Crystal & Case & Functional & Remark & Wave number (harmonic) [cm-1] & ν̃_harm with H replaced by ²H [cm-1] \\
\hline
(101)-oriented alpha-cristobalite SiO$_2$ with 4.9 Q3 Si-OH surface sites per nm² & band of the skeletal bend at C bonded to Mo and O (mixed with the skeletal bend at Mo bonded to five C and O; torsion of OH bonded to Si; the 4th highest in wavenumber of 4 such; one mode per cell) at the reacting site after the step Mo(CO)6 → Mo(CO)5* + CO, slab model with a cell area of 1.6 nm² & r²SCAN+rVV10 & such values missed their lab check in r2SCAN+rVV10; the product may have lower forms; less sure, as it couples to atoms that were held & 332 & 335 \\